DFT results

wurtzite AlN with B on 16.7% of the cation sites, stress-free, one quasi-random Al40B8N48 cell, single domain | HSE06 hybrid DFT (remark: not checked against measurements) | piezoelectric stress coefficient e33: 1.29 C/m2 | piezoelectric stress coefficient e31: -0.50 C/m2 | piezoelectric stress coefficient e15: -0.18 C/m2 | e31,f piezoelectric coefficient of a substrate-clamped film: -0.88 C/m2
wurtzite-structure AlN containing 12.5 at.% indium and 12.5 at.% yttrium relative to total cations, σ = 0, monodomain, single SQS configuration, Al36In6Y6N48 | GGA-PBEsol (remark: not checked against measurements) | piezoelectric stress coefficient e33: 1.74 C/m2 | piezoelectric stress coefficient e31: -0.71 C/m2 | piezoelectric stress coefficient e15: -0.41 C/m2 | e31,f piezoelectric coefficient of a substrate-clamped film: -1.44 C/m2
polar Pca2₁ Hf0.5Zr0.5O2 containing Tm on 18.8% of cation sites together with compensating O-site vacancies on 4.69% of O sites, at zero stress, single quasirandom Hf13Zr13Tm6O61 supercell without domain walls, tensor axes: 1 long axis, 3 along P (P = 0 in fluorite) | r2SCAN+rVV10 (remark: not checked against measurements; the polar phase is strongly distorted) | piezoelectric stress coefficient e33: -0.49 C/m2 | piezoelectric stress coefficient e31: 0.18 C/m2 | piezoelectric stress coefficient e32: -0.69 C/m2 | piezoelectric stress coefficient e15: 0.23 C/m2 | piezoelectric stress coefficient e24: 0.77 C/m2
wurtzite AlN with Mg on 12.5% of the cation sites and compensating vacancies on 4.17% of the N sites, stress-free, one quasi-random Al42Mg6N46 cell, single domain | DFT-LDA (remark: not checked against measurements) | piezoelectric stress coefficient e33: 1.83 C/m2 | piezoelectric stress coefficient e31: -0.65 C/m2 | piezoelectric stress coefficient e15: -0.39 C/m2 | e31,f piezoelectric coefficient of a substrate-clamped film: -1.33 C/m2